Computed values

With r2SCAN meta-GGA, we obtain for Ti2Cd (space group I4/mmm) (remark: without LO-TO splitting) a highest zone-center phonon frequency of 277 cm-1.